rev-vdW-DF2 gives splitting of chemisorbed SiHCl3 into adsorbed SiCl3 and a hydrogen adatom on Si-terminated MoSi2(112) with the tetragonal structure (remark: not checked against measurements) a reaction energy (each species adsorbed separately) of -1.22 eV.